r2SCAN run on BaCu2Si (space group C2/m, monoclinic) finished: electronic DOS in a window of about ±0.4 eV centered on the Fermi energy = 0.392 states/eV per atom
MGGAC run on Pd7Au6Sn3 (space group P4/mmm, tetragonal), neutral Au on the Sn site (Au_Sn) (next to 4 Au and 8 Pd), 32-atom cell finished: electronic DOS in a window of about ±0.4 eV centered on the Fermi energy = 0.313 states/eV per atom
r2SCAN run on CaLaPt4Sn2 (space group P-6m2, hexagonal), neutral Ca on the La site (Ca_La), 32-atom cell finished: electronic DOS in a window of about ±0.4 eV centered on the Fermi energy = 0.463 states/eV per atom
HSEsol run on Sc3Ni8In (space group P3m1, trigonal) finished: electronic DOS in a window of about ±0.4 eV centered on the Fermi energy = 0.468 states/eV per atom